DFT results

## C1 N1 Ti2 in I41/amd, Mn replacing C, an ordered alloy
r²SCAN results
Bader charge on Mn: -0.43 e
local magnetic moment on Mn: 1.00 μ_B
relaxation volume ΔV_rel: 9.9 Å^3
minimum Mn-Ti distance: 2.08 angstrom
minimum Mn-C distance: 2.15 angstrom
minimum Mn-N distance: 2.22 angstrom